Simulation summary

V5Ag7 [C2/m] by PET-OMat-S (machine-learned potential) -> bulk modulus 97 GPa
tetragonal CoTa2 [I4/mcm], +3% strain along [110], no Poisson relaxation by EAM (force field) -> total energy per atom referenced to zero strain 12.33 meV atom⁻¹, uniaxial stress σ (positive in tension) 8.279 GPa
Ti8AgAuIn6 [I4/mmm] by mBEEF -> near-Fermi-level density of states (DOS, window half-width ≈ 0.4 eV) 0.881 states/eV per atom
tetragonal C4H12Cl2CoN20 [P4nc] by PBEsol (remark: doubtful) -> average electron effective mass 1.54 mₑ
CeSi [Pnma], +1.6% uniaxial strain along [010] by PBEsol -> longest Ce bond length in the first coordination shell 3.148 Å, mean lateral strain ε_lat -0.464 %
ZnN6 [C2], at 6 GPa by HSE06 -> computed direct band gap 3.956 eV, median energy of optical transitions 7.101 eV
monoclinic ZnCuS2O8 [C2/m], +1.5% (001) biaxial strain by r2SCAN -> maximum local spin moment 0.740 μ_B, total energy per atom referenced to zero strain 2.702 meV atom⁻¹, average in-plane stress (σxx + σyy)/2 (tensile > 0) 2.567 GPa
La12PdAuIn4 [P-62m], -2.25% biaxial strain in the (0001) plane by BLYP -> near-Fermi-level density of states (DOS, window half-width ≈ 0.4 eV) 1.326 states/eV per atom
rhombohedral ZnHg2PbSe4 [R3m] by mBEEF -> hole eff. mass (directional harmonic avg.) 0.291 mₑ
MnBPb [P21/m] by optPBE-vdW (remark: doubtful: it includes the strain energy of another functional's geometry) -> formation energy per atom 0.32 eV per atom
trigonal Co8CrW2Ti [P3m1] by MACE-MPA-0 (machine-learned potential) -> bulk modulus 197 GPa
orthorhombic Pt2Fe3Rh2Ir [Fmmm] by PBEsol -> average volume per atom 13.4 Å^3/atom